| Formula | Theory | Remark | E_diss at 0 K [eV] |
|---|---|---|---|
| F⁻ + IrF5 dissociation channel of isolated IrF6⁻ | ωB97M-V//ωB97X-D3(BJ) | not checked against measurements; includes a large, rough spin-orbit shift | 5.54 |
| the gas-phase dissociation GaCl2(OtBu)⁺ → GaCl2⁺ + OtBu | ωB97M-V//ωB97X-D3(BJ) | not checked against measurements | 2.36 |
| elimination of a neutral O atom from gaseous HCOCl⁻ (a loosely bound anionic complex) to form CHCl⁻ | ωB97M-V//ωB97X-D3(BJ) | not checked against measurements | 7.21 |
| the gas-phase dissociation LaCl2(NEtMe)⁻ → LaCl2⁻ + NEtMe | ωB97M-V//ωB97X-D3(BJ) | not checked against measurements | 3.40 |